DFT results

Crystal, Case, Functional, Remark, log₁₀ of the desorption rate coefficient in s⁻¹ at 200 °C, log₁₀ of the desorption rate coefficient in s⁻¹ at 300 °C, log₁₀ of the desorption rate coefficient in s⁻¹ at 400 °C
AlCpCl2 adsorbed on Al/Ru-terminated RuAl(110), -, detailed balance with unit sticking on RPBE//rev-vdW-DF2, "the same calculation in rev-vdW-DF2 missed its lab check on binding energies; an adsorbate's ring lies on the surface, and has nearly left its metal", 3.1, 5.8, 7.7
C2H4* on Rh(100), -, detailed balance with unit sticking on RPBE//rev-vdW-DF2, the same calculation in rev-vdW-DF2 missed its lab check on binding energies, 9.5, 10.6, 11.4
CH3OH adsorbed on Al-terminated D023-ZrAl3(110), -, detailed balance with unit sticking on optB88-vdW//rev-vdW-DF2, the same calculation in rev-vdW-DF2 missed its lab check on binding energies, 8.2, 9.5, 10.4
SiF3N(CH3)2 on Si-terminated ZrSi2(021) (cell axes c < a < b), -, detailed balance with unit sticking on optB88-vdW//rev-vdW-DF2, the same calculation in rev-vdW-DF2 missed its lab check on binding energies, 10.8, 11.7, 12.4
Sc(Me-amd)Cp2 adsorbed on Sc/Si-terminated ScSi(010) (axes c < a < b), "Me-amd: N,N'-dimethylacetamidinate", detailed balance with unit sticking on rev-vdW-DF2, "this method missed its lab check on binding energies; an adsorbate's ring lies on the surface, and has nearly left its metal; some starts fell apart, so it may be short-lived", -5.8, -0.9, 2.4
CH4 on Al/Cu-terminated η2-CuAl(001) (axis setting b < c < a), -, detailed balance with unit sticking on r2SCAN+rVV10//rev-vdW-DF2, the same calculation in rev-vdW-DF2 missed its lab check on binding energies, 11.0, 11.1, 11.1
CH3CH2CH3 adsorbed on Al-terminated NiAl(100), -, detailed balance with unit sticking on r2SCAN+rVV10//rev-vdW-DF2, the same calculation in rev-vdW-DF2 missed its lab check on binding energies, 12.3, 12.6, 12.9
CH3I on Al/Cu-terminated θ-CuAl2(101), -, detailed balance with unit sticking on rev-vdW-DF2, this method missed its lab check on binding energies, 10.6, 11.2, 11.6
Al(N(CH3)2)2(iPr-amd) adsorbed on Al-terminated Ni2Al3(10-11), "iPr-amd: N,N'-diisopropylacetamidinate", detailed balance with unit sticking on r2SCAN+rVV10//rev-vdW-DF2, the same calculation in rev-vdW-DF2 missed its lab check on binding energies, -5.6, -0.7, 2.7
SiF3CH3 adsorbed on Si/Ti-terminated Ti5Si3(0001), -, detailed balance with unit sticking on optB88-vdW//rev-vdW-DF2, the same calculation in rev-vdW-DF2 missed its lab check on binding energies; the program warned about an electronic state, 2.5, 5.0, 6.7
HfBr4 adsorbed on Hf/N-terminated HfN(100), -, detailed balance with unit sticking on rev-vdW-DF2, this method missed its lab check on binding energies, -28.8, -20.6, -14.9
Al(CH3)3 adsorbed on Pt(111), -, detailed balance with unit sticking on optB88-vdW//rev-vdW-DF2, the same calculation in rev-vdW-DF2 missed its lab check on binding energies; a bond is so stretched that an adsorbate may be little more than its pieces, -8.7, -3.9, -0.6
HF adsorbed on Ir(100), -, detailed balance with unit sticking on r2SCAN+rVV10//rev-vdW-DF2, the same calculation in rev-vdW-DF2 missed its lab check on binding energies, 10.4, 10.7, 10.9
CH3CH2CCH adsorbed on the Co/Si termination of CoSi2(110), -, detailed balance with unit sticking on RPBE//rev-vdW-DF2, the same calculation in rev-vdW-DF2 missed its lab check on binding energies, 1.3, 4.3, 6.4
CH3I adsorbed on Mo/Si-terminated tetragonal MoSi2(110), -, detailed balance with unit sticking on r2SCAN+rVV10//rev-vdW-DF2, the same calculation in rev-vdW-DF2 missed its lab check on binding energies, 4.6, 6.4, 7.6